DFT results

At the r2SCAN meta-GGA level, a neutral Zn vacancy (V_Zn) (site 6 of 7) in ordered Mg0.125Zn0.875O (Cm) (32-atom cell) shows a mean radial displacement of the defect's first coordination shell (positive outward) of 0.157 angstrom and a largest atomic shift in the host crystal of 0.161 angstrom. At the r2SCAN meta-GGA level, a neutral S vacancy (site 1 of 2) in Cd4S3Te (P-4m2) (32-atom cell) shows a mean radial displacement of the defect's first coordination shell (positive outward) of -0.236 angstrom and a largest atomic shift in the host crystal of 0.707 angstrom.